Compound, Case, Method, Remark, Result
gas-phase oxidative addition Rh(EtCp)(CO) + NH3 → RhH(EtCp)(NH2)(CO), -, transition-state theory with Eckart tunneling on PW6B95-D3(BJ)//ωB97X-D3(BJ), the same calculation in ωB97M-V missed its lab check on rates; may be far slower at low pressure; the pair may be trapped as a complex, common logarithm of the high-pressure limiting rate coefficient in cm³ molecule⁻¹ s⁻¹ at 100 °C -15.7; common logarithm of the high-pressure limiting rate coefficient in cm³ molecule⁻¹ s⁻¹ at 200 °C -15.4; common logarithm of the high-pressure limiting rate coefficient in cm³ molecule⁻¹ s⁻¹ at 300 °C -15.1; common logarithm of the high-pressure limiting rate coefficient in cm³ molecule⁻¹ s⁻¹ at 400 °C -14.9
Cl in the core of the Σ13 (510)[001] STGB in FCC Cu, 1.02 solute atoms per nm², RPBE, the same calculation in r2SCAN missed its lab check, energy change on moving the solute from its most stable bulk Cu site to the most stable segregation site (negative if bound) -1.19 eV